Simulation summary

| Compound | Symmetry | Case | Functional | Remark | E_bind (> 0 attractive, < 0 repulsive) [eV] |
|---|---|---|---|---|---|
| Cu | #225 | substitutional Mo-S pair (both on Cu sites), 108-site supercell, 3.92 Å apart, on lattice sites 3.57 Å apart, sharing no host neighbours | DFT (r2SCAN) | this method missed its lab check on indium's pairs in Cu and Ag; the interaction reaches far, so further shells and periodic images may matter | -0.180 |